DFT results

Formula & Case & Theory & Remark & Binding energy E_b of the fluorine 1s level with respect to the vacuum level of the surface without adsorbates (calibrated to one measured line) [eV] \\
\hline
fluorinated monoclinic HfO2(-111), with 18.3 F per nm² & surface F atom (bonded to Hf; 0.4 Å below the adsorbate-free surface's top heavy atom) beside intact adsorbed N2H4, coverage 0.76 per nm² & HSE06 ΔSCF on r²SCAN+rVV10 geometries & its lab check passed, but had no case like this; the surface is metastable, as it has a lower form; a bond of the surface opens & 691.17 \\
bare anatase TiO2(101) & F atom (bonded to C; one of 4 alike) of intact adsorbed hexafluorobutadiene, coverage 0.86 per nm² & PBEsol ΔSCF on r²SCAN+rVV10 geometries & its lab check passed, but had no case like this; at best metastable, as a reacted form is lower & 694.36 \\